The reaction [C6H6N]* + Hf(OiPr)4 → OiPr* + [C6H6N]Hf(OiPr)3 (Hf(OiPr)4 = tetraisopropoxohafnium) at a full inhibitor layer of aniline (bound by aniline + OH* → C6H6N* + H2O; 4.2 per nm²) on a-HfO2 (6.7 OH/nm²) (supercell area 1.19 nm², p_gas = 10 Pa) was studied in transition-state theory on r2SCAN+rVV10 (remark: not checked against measurements; crowded by its periodic images; from a constrained structure, not a true saddle; one patch of a glass that a learned potential made; with estimated vibrations), where its Arrhenius activation energy of the reaction from the adsorbed state (250 °C) equals 1.56 eV, its log10 of the prefactor of the reaction from the adsorbed state in s⁻¹ (250 °C) equals 10.9 and its log10 of the rate constant of the reaction from the adsorbed state in s⁻¹ (250 °C) equals -4.2.